{"formula": "La3NiWO6S3", "sg": "P63/m, no. 176", "xc": "r²SCAN", "n(La 5d) per atom summed over filled states": 1.2, "La 5d-band center vs. EF (occupied states) [eV]": -4.01, "n(La 4f) per atom summed over filled states": 0.2, "La 4f-band center vs. EF (occupied states) [eV]": -2.97, "n(Ni 3d) per atom summed over filled states": 8.5, "Ni 3d-band center vs. EF (occupied states) [eV]": -2.87}
{"formula": "C15 UAl2", "xc": "r²SCAN", "wavelength of the reflectance dip [nm]": 440, "dip reflectance [%]": 57}
{"formula": "ZnSnF4", "sg": "C2/c, no. 15", "xc": "r²SCAN", "n(Zn 3d) per atom summed over filled states": 10, "occupied Zn 3d band centre relative to the VBM [eV]": -4.15, "n(Sn 5s) per atom summed over filled states": 1.8, "occupied Sn 5s band centre relative to the VBM [eV]": -3.29, "n(Sn 5p) per atom summed over filled states": 0.7, "occupied Sn 5p band centre relative to the VBM [eV]": -3.81}
{"formula": "WCrB2", "sg": "Amm2, no. 38", "xc": "r²SCAN", "mean Bader basin volume V_Bader of W [Å^3]": 13.0, "mean Bader basin volume V_Bader of Cr [Å^3]": 8.8, "mean Bader basin volume V_Bader of B [Å^3]": 8.1}
{"formula": "C12H14Cu3N16O6", "sg": "P-1", "xc": "r2SCAN+rVV10", "n(Cu 3d) per atom summed over filled states": 9.3, "occupied Cu 3d band centre relative to the VBM [eV]": -2.40, "n(C 2p) per atom summed over filled states": 2.4, "occupied C 2p band centre relative to the VBM [eV]": -5.78, "n(O 2p) per atom summed over filled states": 4.8, "occupied O 2p band centre relative to the VBM [eV]": -4.08}
{"formula": "RhSe2", "sg": "Pnnm, no. 58", "xc": "r²SCAN", "E_f [eV/atom]": -0.45}
{"formula": "Ba3AcMn2O8", "sg": "Amm2", "xc": "r2SCAN+U", "n(Ba 5p) per atom summed over filled states": 5.8, "Ba 5p-band center vs. EF (occupied states) [eV]": -11.64, "n(Mn 3d) per atom summed over filled states": 4.9, "Mn 3d-band center vs. EF (occupied states) [eV]": -4.33, "n(Ac 6d) per atom summed over filled states": 1.1, "Ac 6d-band center vs. EF (occupied states) [eV]": -3.47}
{"formula": "Fe8O9", "sg": "P-1", "xc": "HSE06", "theoretical Eg [eV]": 1.83}
{"formula": "ZnSe", "sg": "R3m", "xc": "r2SCAN + spin-orbit coupling", "SOC-induced valence-band spin splitting [meV]": 0.00, "spin splitting ΔCB [meV]": 0.00}
{"formula": "Fr3La(PO4)2", "sg": "P-3m1", "xc": "r²SCAN", "Bader partial charge averaged over Fr sites [e]": 0.89, "Bader partial charge averaged over La sites [e]": 2.29, "Bader partial charge averaged over P sites [e]": 3.85, "Bader partial charge averaged over O sites [e]": -1.58}
{"formula": "FePt4", "sg": "R-3m, no. 166", "xc": "r²SCAN", "DOS at EF with SOC [per eV per atom]": 0.96, "cohesive energy including spin-orbit coupling [eV/atom]": 5.17}
{"formula": "W3B2", "sg": "P4/mbm", "xc": "r²SCAN", "n(W 5d) per atom summed over filled states": 4.9, "W 5d-band center vs. EF (occupied states) [eV]": -4.16, "n(B 2p) per atom summed over filled states": 2.6, "B 2p-band center vs. EF (occupied states) [eV]": -5.38}
{"formula": "La5CoRe3O16", "sg": "P-1, no. 2", "xc": "r2SCAN+U", "theoretical Eg [eV]": 0.46}
{"formula": "Mg2CuGa", "sg": "P21/m, no. 11", "xc": "r²SCAN", "elastic constant C44 [GPa]": 32.8, "elastic constant C55 [GPa]": 18.8, "elastic constant C66 [GPa]": 54.5, "elastic constant C15 [GPa]": 10.3, "elastic constant C25 [GPa]": 5.1, "elastic constant C35 [GPa]": -3.2}
{"formula": "SrIrN", "sg": "P42/mmc, no. 131", "xc": "r²SCAN", "D(EF) [per eV per atom]": 0.26}
{"formula": "Zr3Cu2Al7", "sg": "R-3m, no. 166", "xc": "r²SCAN", "ħω_p (intraband, unscreened) [eV]": 2.82, "lowest principal unscreened plasma frequency [eV]": 2.71, "lowest-energy plasmon [eV]": 16.42, "solar absorptivity of the opaque material [%]": 42, "VLT (10 nm film) [%]": 18, "hyperbolic bandwidth [eV]": 0.00}